First-principles data

Task: estimate the transition-state theory on optB88-vdW//r2SCAN+rVV10 result for HfCl4 adsorbed on a full inhibitor layer of phenylphosphonic acid (bound by PhPO3H2 + OH* → PC6H5O3* + H* + H2O; 3.3 per nm²), less one molecule per cell, on amorphous HfO₂ with 6.7 OH/nm² (1.19 nm² cell, gas at 10 Pa) (remark: not checked against measurements; one patch of a glass that a learned potential made; with estimated vibrations).
Answer: log10 of the fractional coverage of physisorbed or chemisorbed intact molecules in equilibrium with the gas at 250 °C, not counting reactions 0.0

Task: estimate the rev-vdW-DF2//r2SCAN+rVV10 result for the reaction MoCl5 → MoCl4* + Cl* at a full inhibitor layer of octylphosphonic acid (bound by OctPO3H2 → PC8H18O3* + ½ H2; 5.9 per nm²), less one molecule per cell, on pristine Mo(110) (1.54 nm² cell) (remark: not checked against measurements; a product has no bond to the surface, and might desorb; the reference layer relaxed to a lower form).
Answer: reaction energy with the products still adsorbed, referenced to the separated reactants -1.30 eV

Q: What does transition-state theory on ωB97M-V//r2SCAN+rVV10 give for bis(1-dimethylamino-2-propoxo)nickel adsorbed on a full inhibitor layer of (dimethylamino)trimethylsilane (bound by SiMe3(NMe2) + H* → SiC3H9* + C2H7N; 0.7 per nm²) on methylated amorphous SiO₂ as a model for SiOCH, with 2.8 Si–CH₃ nm⁻² and 1.4 OH nm⁻² (1.45 nm² cell, gas at 10 Pa) (remark: not checked against measurements; one patch of a glass that a learned potential made; the slab may have a lower form; with estimated vibrations)?
A: The log10 of the fractional coverage of physisorbed or chemisorbed intact molecules in equilibrium with the gas at 250 °C, not counting reactions is -6.3.

Task: estimate the r2SCAN+rVV10 result for the reaction [C12H28NSi]* + HfCl4 → Cl* + [C12H28NSi]HfCl3* at a full inhibitor layer of (dimethylamino)dimethyl(octyl)silane (bound by SiMe2(nOct)(NMe2) → SiC12H28N* + ½ H2; 1.9 per nm²), less one molecule per cell, on pristine Ru(0001) (1.57 nm² cell) (remark: not checked against measurements; the reference layer relaxed to a lower form).
Answer: reaction energy with the products still adsorbed, referenced to the separated reactants -0.47 eV

Q: What does optB88-vdW//r2SCAN+rVV10 give for the reaction Ru(tmm)(CO)3 → C7H5O3Ru* + H* (by C-H scission; Ru(tmm)(CO)3 = tricarbonyl(trimethylenemethane)ruthenium) on bare Cu(111) (0.88 nm² cell) (remark: r2SCAN+rVV10 missed its lab check on barriers)?
A: The E_TS relative to the separated reactants is 0.65 eV and the largest on-path barrier, referenced to a local minimum along the path is 1.18 eV.

Q: What does transition-state theory on optB88-vdW//r2SCAN+rVV10 give for tetrakis(dimethylamido)hafnium adsorbed on a full inhibitor layer of 3-hexyne (bound by hexyne + H* → C6H11*; 3.1 per nm²) on TiN(111) + 1 ML O (next-layer N sites) + 1/3 ML H (on O) (1.62 nm² cell) (remark: not checked against measurements; with estimated vibrations)?
A: The log10 of the molecular desorption rate constant in s⁻¹ at 150 °C is 9.7, the log10 of the molecular desorption rate constant in s⁻¹ at 250 °C is 11.5 and the log10 of the molecular desorption rate constant in s⁻¹ at 350 °C is 12.7.

Q: What does transition-state theory on r2SCAN+rVV10 give for the reaction Mo(C6H6)2 → Mo(C6H6)* + C6H6* at a full inhibitor layer of butanethiol (bound by BuSH → C4H9S* + ½ H2; 6.1 per nm²) on bare W(110) (1.48 nm² cell, gas at 10 Pa) (remark: not checked against measurements; from a constrained structure, not a true saddle; the inhibitors move aside, over an unknown barrier; with estimated vibrations)?
A: The lg(A/s⁻¹) for the forward reaction of the adsorbed reactant, T = 250 °C is 11.0 and the log10(k/s⁻¹) from the adsorbed state at 250 °C is -69.4.